Crystal	Case	Theory	Remark	Quadrupole coupling eQVzz/h of ⁷³Ge [MHz]	Field-gradient asymmetry η	Net spin on the atom (in its Voronoi cell) [electrons]	Net s spin on the atom (in its PAW sphere) [electrons]	Net p spin on the atom (in its PAW sphere) [electrons]	Net d spin on the atom (in its PAW sphere) [electrons]
hexagonal germania	N-on-O substitution next to a N-on-O substitution (NO–NO), charge -1, spin 1/2, about C1 symmetry, nucleus: Ge with 1 N at 1.75 Å and 3 O at 1.77 to 1.79 Å, 4.39 Å from the atom with the most spin	HSE	this charge is never the stable one	59.0	0.18	0.009	0.003	0.005	0.002